monoclinic WGeSiO$_{6}$ [P2], (010) plane strained biaxially by -1.6%
functional: rev-vdW-DF2
strain energy per atom: 2.703 meV per atom
average in-plane normal stress (+ tensile, − compressive): -1.491 GPa

Ru2CoPdSi8 [R3m], at 9 GPa
functional: PBEsol
a: 3.719 Å
unit-cell edge length c: 41.24 Å
D$_{calc}$: 5.971 g/cm^3
mean nearest-neighbor separation: 2.339 Å
minimum distance from Si to its nearest neighbors: 2.201 Å
d$_{max}$ from Si to its first coordination shell: 2.680 Å